Calculated properties

HfVS4 (P-3m1) by DFT (LDA) (remark: doubtful: it includes the strain energy of another functional's geometry) => E_f -1.2 eV atom⁻¹
TaV5 (P-3m1) by RPA@r²SCAN => E_f 0.0 eV atom⁻¹